Simulation summary

CaAl2Se4 (space group I422), (100) surface, 7.4 Å film; HSE06; theoretical lowest direct band-gap energy E_dir 3.859 eV
tetragonal BPSe4 (space group I-4); HSE06; theoretical lowest direct band-gap energy E_dir 2.614 eV
rhombohedral Ti2Ru3Sb2 (space group R3m), (11-20) surface, slab thickness = 4.4 Å; HSE06; theoretical lowest direct band-gap energy E_dir 0.680 eV
triclinic trizinc diantimonide (space group P-1), (100) surface, slab thickness = 16.9 Å; HSE06; theoretical lowest direct band-gap energy E_dir 0.870 eV